Computed values

The (101) surface of Rb2TiCl4Br2 (space group I4/mmm) (11.7 Å film) was studied in LDA, where its electron affinity equals 4.75 eV.
InSbS4 (space group P2/m) was studied in LDA, where its computed band gap equals 0.20 eV.
KTiS2 (space group R3m) was studied in HSE06, where its density of states within about 0.2 eV of the Fermi level equals 0.568 states/eV per atom and its mean Fermi velocity equals 3.597 10⁵ m/s.
The (11-20) facet of Ti2MgC (space group R3m) (film 7.7 angstroms in thickness) was studied in PBEsol, where its work function equals 3.41 eV.
Within PBEsol, In substituting for Ga in Zr2GaC (space group R3m) (1 in 7) is found to have a substitution energy of 0.18 eV.
A neutral Pt vacancy (site 1 of 5) in ScPt12Sn3 (space group P4/mmm) (32-atom cell) was studied in r²SCAN, where its density of states within about 0.4 eV of the Fermi level equals 0.425 states/eV per atom.
Neutral germanium on the cobalt site (GeCo) in GaCo2Ge (space group Fm-3m) (32-atom supercell) was studied in r²SCAN, where its mean outward shift of the defect site's first shell of neighbours equals 0.120 Å and its largest shift of a host atom equals 0.139 Å.
Within HSE12, MgS (space group P4_2/mnm) is found to have a computed band gap of 4.84 eV.
A neutral missing nickel atom (VNi) in Co2NiO4 (space group I4_1/amd) (28-atom supercell) was studied in r²SCAN, where its mean outward shift of the defect site's first shell of neighbours equals 0.049 Å and its largest shift of a host atom equals 0.081 Å.
The (10-10) facet of Ti5Zr (space group P-62m) (film 13.3 angstroms in thickness) was studied in LDA, where its work function equals 3.44 eV.
Within PBEsol, CdHg4Se4Te (space group I-4m2) (remark: without LO-TO splitting) is found to have a highest zone-center phonon of 177 cm-1.
The (0001) facet of Pb3Ba (space group R-3m) (film 22.6 angstroms in thickness) was studied in r²SCAN, where its mean distance to the nearest neighbour equals 3.374 Å, its distance between the film's outermost nuclei equals 20.12 Å and its shortest distance between two atoms equals 3.177 Å.
The (1 0 0) facet of RuV7 (space group I4/mmm) (film 8.4 angstroms in thickness) was studied in r2SCAN+SOC, where its work function equals 4.77 eV.
A zirconium-on-aluminum substitution (ZrAl) in tau-AlMn (space group P4/mmm) (1 out of 16) was studied in r²SCAN, where its density of states within about 0.4 eV of the Fermi level equals 0.531 states/eV per atom, its spin polarisation near the Fermi level equals -36.97 %, its net spin moment of the cell equals 41.52 μB and its largest spin moment on one atom equals 2.833 μB.
Within PBEsol, a thin (110)-oriented layer of PdPtZrSc (ca. 9 Å thick) is found to have a work function of 3.68 eV.
Pb substituting for Cu in Cu2CdSnSeTe3 (space group Cm) (1 in 8) was studied in r²SCAN, where its lattice constant a equals 8.765 Å, its lattice constant b equals 8.841 Å, its lattice constant c equals 7.640 Å, its mean distance from the doped site to its 4 nearest neighbours equals 3.051 Å and its change in volume per atom equals 4.297 %.
Cu3Ni2RhCo (space group P2_1/m) was studied in PBEsol+DMFT, where its computed band gap equals 0.00 eV.
Within HSE06, a lithium-on-aluminum substitution (LiAl) (8-fold site) in Al3Pd5 (space group Pbam) (1 out of 12) is found to have a substitution energy of 0.95 eV.
Within r²SCAN, RhLaBN (space group P4/nmm) is found to have a volume of 14.1 Å³/atom.
The (10-10) facet of Pt3SrSi2 (space group P6_3/mmc) (film 10.9 angstroms in thickness) was studied in HSE06, where its work function equals 4.28 eV.
The (11-20) facet of Ru2SrO6 (space group P-31m) (film 7.9 angstroms in thickness) was studied in r²SCAN, where its mean distance to the nearest neighbour equals 1.912 Å, its distance between the film's outermost nuclei equals 7.296 Å and its shortest distance between two atoms equals 1.713 Å.
Within PBEsol, the (1 1 0) facet of Ni2Gd2Mg3 (space group Cmmm) (film 11.4 angstroms in thickness) is found to have a work function of 3.40 eV.
Within PBEsol, a gallium-on-germanium substitution (GaGe) (site 12 of 13) in SnGe13 (space group P1) (1 out of 26) is found to have a density of states within about 0.4 eV of the Fermi level of 0.141 states/eV per atom.
Within r²SCAN, the (0 0 1) facet of Ru6TaTi5 (space group Immm) (film 6.5 angstroms in thickness) (remark: doubtful) is found to have a density of states within about 0.2 eV of the Fermi level of 0.672 states/eV per atom.
A substitutional tellurium impurity (TeGe) (site 2 of 2) in Ge-III (4.17% Te doping) was studied in r²SCAN, where its lattice constant a equals 6.033 Å, its lattice constant c equals 7.147 Å, its mean distance from the doped site to its 4 nearest neighbours equals 2.882 Å and its change in volume per atom equals 3.481 %.
Within PET-OMAD-S (machine-learned potential), a lanthanum-on-barium substitution (LaBa) in Zn2BaGeSi (space group I4mm) (1 out of 5) is found to have a substitution energy of -0.23 eV.
Within r2SCAN+rVV10, the (1 0 0) facet of AlGa2InO6 (space group C2/c) (film 9.3 angstroms in thickness) is found to have an electron affinity of 4.35 eV.
Within r2SCAN+D4, the (1 1 0) facet of Cu2LaF6 (space group C2/m) (film 11.1 angstroms in thickness) is found to have a density of states within about 0.2 eV of the Fermi level of 0.421 states/eV per atom, a spin polarisation near the Fermi level of -100 % and a largest spin moment on one atom of 0.450 μB.
V substituting for Zr in ZrNb3O6 (space group R-3) (1 in 4) was studied in MS0 (remark: doubtful: the moment doesn't fit the electron count, so bands are partly filled on this k-mesh), where its net spin moment of the cell equals 1.222 μB and its largest spin moment on one atom equals 1.788 μB.
Within PBEsol, the (1 0 1) facet of Ru3MnV2 (space group P4/mmm) (film 11.3 angstroms in thickness) (remark: not the ground state) is found to have a density of states within about 0.2 eV of the Fermi level of 0.892 states/eV per atom, a spin polarisation near the Fermi level of 3.56 % and a largest spin moment on one atom of 3.633 μB.
Within OFR2, Pb2Pt (space group I4/mcm) is found to have a density of states within about 0.4 eV of the Fermi level of 0.494 states/eV per atom.
A ruthenium-on-hafnium substitution (RuHf) in cotunnite HfO2 (space group Pnma) (1 out of 8) was studied in LDA, where its net spin moment of the cell equals 2 μB and its largest spin moment on one atom equals 1.428 μB.